DFT results

Compound & Symmetry & Case & experimental value & Functional & Remark & Result \\
\hline
zincblende BP & - & - & formation enthalpy -27.6 kcal/mol, or -0.598 eV/atom (cubic, 298 K) & HSE06 hybrid DFT & doubtful: it includes the strain energy of another functional's geometry & E$_{form}$ -0.49 eV per atom \\
titanium gallium carbide Ti$_3$GaC & Cmcm & - & - & HSE12 & - & density of states within about 0.4 eV of the Fermi energy 0.403 states/eV per atom \\
Ir-Al compound IrAl$_7$ & Pmmm & - & - & GAM & - & density of states within about 0.2 eV of the Fermi energy 0.298 states/eV per atom \\
vanadium tungsten sulfide VW$_2$S$_4$ & C2/m & - & - & DFT (PBEsol) & - & frequency of the lowest Γ-point optical mode (negative values denote imaginary frequencies) 137.6 1/cm \\
VGeP & P4/nmm & on the lattice of TaGeP & - & DFT (PBEsol) & - & calculated electronic band gap 0.00 eV \\
Ge$_3$SnO$_6$ & R$\bar{3}$ & - & - & DD-RSH-CAM & - & calculated electronic band gap 2.66 eV \\
Sc-Pb compound Sc$_2$Pb & P6$_3$/mmc & - & - & r2SCAN meta-GGA & - & V/N 23.4 A^3/atom \\
Ru2Ge3 & P-4c2 & +3% biaxial strain in the (001) plane & - & DFT (PBEsol) & without LO-TO splitting & highest-frequency Γ mode without LO–TO splitting 309 1/cm \\
BaNi2P2 & I4/mmm & +1.2% biaxial strain in the (001) plane & - & r2SCAN meta-GGA & - & density of states within about 0.2 eV of the Fermi energy 0.670 states/eV per atom; ΔE vs. the undeformed cell 2.040 meV per atom; mean in-plane stress (negative in compression) 1.425 GPa \\
Li$_2$In$_2$SeS$_3$ & C2 & - & - & DFT (PBEsol) & - & effective mass of electrons 0.26 m0 \\
AsSeCl & P3m1 & pressurized to 3 GPa & - & r2SCAN+D3(BJ) & without LO-TO splitting & highest-frequency Γ mode without LO–TO splitting 291 1/cm \\
CsCl-type CoGa & - & shear strain of +2.25% between the [001] and [110] directions & - & DFT (PBEsol) & without LO-TO splitting & highest-frequency Γ mode without LO–TO splitting 259 1/cm \\
Zr-Al compound ZrAl$_3$ & Pm$\bar{3}$m & pressurized to 12 GPa & - & HISS & - & frequency of the lowest Γ-point optical mode (negative values denote imaginary frequencies) 259.7 1/cm \\
sodium cadmium titanium oxide Na$_2$CdTiO$_4$ & I$\bar{4}$ & - & - & DFT (PBEsol) & - & compression modulus 65 GPa \\
rubidium sodium zinc arsenide RbNaZn$_2$As$_2$ & P$\bar{3}$m1 & - & - & r2SCAN meta-GGA & - & E$_{form}$ -0.56 eV per atom \\
La-Au-Ag-Ga compound LaAu$_2$AgGa$_2$ & P$\bar{3}$m1 & - & - & r2SCAN meta-GGA & - & basal-plane ρ$_e$-ph at room temperature 26.75 μΩ cm; c-axis resistivity due to electron-phonon scattering at room temperature 139.9 μΩ cm; λ$_e$-ph 0.938; electron MFP at room temperature 4.111 nm \\
Mn-Ni-Ga compound MnNi$_3$Ga$_2$ & P$\bar{3}$m1 & - & - & OFR2 & - & density of states within about 0.2 eV of the Fermi energy 0.574 states/eV per atom; degree of spin polarisation around E$_F$ -24.96 %; maximum atom-resolved spin moment 3.437 Bohr magnetons \\
CuAl$_2$Se$_3$Cl & Cm & - & - & r2SCAN meta-GGA & - & average of the 2 shortest interatomic distances from the Cl site 2.298 Å \\
cesium sodium mercury sulfide CsNaHgS$_2$ & I$\bar{4}$m2 & - & - & DFT (PBEsol) & without LO-TO splitting & highest-frequency Γ mode without LO–TO splitting 276 1/cm \\
Pd-Zn-Cd-Sn compound Pd$_4$Zn$_2$CdSn & P4/mmm & - & - & r2SCAN+SOC & - & E$_{form}$ -0.48 eV per atom \\
calcium aluminum sulfide CaAl$_2$S$_4$ & R$\bar{3}$m & - & - & HSE06+D3(BJ) & - & second-order elastic constant C$_{13}$ 22.10 GPa; second-order elastic constant C$_{33}$ 61.57 GPa; second-order elastic constant C$_{44}$ 16.21 GPa; ν$_{VRH}$ 0.285 \\
MoAu3Zn2 & P4/mmm & - & - & PET-OMat-S (machine-learned potential) & - & second-order elastic constant C$_{44}$ 53.48 GPa; ν$_{VRH}$ 0.375; longitudinal wave speed c$_L$ in a polycrystal 3.589 km s⁻¹; transverse acoustic velocity v$_T$ in polycrystalline form 1.604 km s⁻¹; Θ$_D$ (elastic) 212.6 K \\
LaCu2InO4 & P-3m1 & +3% biaxial strain in the (0001) plane & - & vdW-DF-C09 & - & ΔE vs. the undeformed cell 13.36 meV per atom; mean in-plane stress (negative in compression) 4.273 GPa \\
TiO2 & Pna21 & on the lattice of GeO2 & unstrained TiO2 (rutile, P42/mnm): highest zone-centre phonon 24.78 THz (B2g mode, Raman scattering) & HSE06 hybrid DFT & without LO-TO splitting & highest-frequency Γ mode without LO–TO splitting 959 1/cm \\